DFT results

alpha-quartz SiO2 (space group P3221), Tc on Si's site, charge 0, spin 1/2, about C2 symmetry, nucleus: Tc with 4 O at 1.85 to 1.86 Å, part of the defect and with the most spin / hybrid DFT (HSE06) (remark: not checked against measurements; the ground state is unsure) / eQV_zz/h for the technetium-99 nucleus: -8.01 MHz / η: 0.00
rutile titania (space group P42/mnm), Tc substituting for Ti (Tc_{Ti}), charge -1, spin 1, about D2h symmetry, nucleus: Tc with 6 O at 2.00 to 2.05 Å, part of the defect and with the most spin / DD-PBE0 on HSE06 geometries (remark: not checked against measurements) / eQV_zz/h for the technetium-99 nucleus: -21.5 MHz
aluminum nitride, Tc substituting for Al (Tc_{Al}), charge -2, spin 2, about Cs symmetry, nucleus: Tc with 4 N at 2.13 to 2.28 Å, part of the defect and with the most spin / PBEsol on HSE06 geometries (remark: not checked against measurements) / eQV_zz/h for the technetium-99 nucleus: 32.4 MHz